{"formula": "low quartz (silicon dioxide)", "case": "magnesium-on-silicon substitution, overall spin moment 1 μB when the defect charge is -1, 0 μB when it is -2", "xc": "r2SCAN", "remark": "this method missed its lab check", "transition level above valence band (-1/-2) [eV]": 2.44, "transition level below conduction band (-1/-2) [eV]": 4.17}
{"formula": "A-lanthanum(III) oxide", "case": "titanium-on-lanthanum substitution, lowest-energy configuration for each charge state", "xc": "HSE06", "remark": "not checked against measurements", "transition level above valence band (+1/0) [eV]": 4.08, "pressure coefficient of the transition level's height above the valence band (+1/0) [meV/GPa]": -20, "pressure coefficient of the transition level's depth below the conduction band (+1/0) [meV/GPa]": 25}